DFT results

At the PBE level, Ag2Ni2Cd3Sn3 [Pm] shows a mean interatomic distance between silver and its 10 nearest neighbouring atoms of 2.920 angstrom.